First-principles data

CCSD(T)//ωB97X-D3(BJ) run on electron-attachment-induced fragmentation of vapor-phase MoOFCl into MoFCl⁻ and neutral O (remark: not checked against measurements; a large triples correction) finished: thermochemical threshold energy at 0 K = 4.88 eV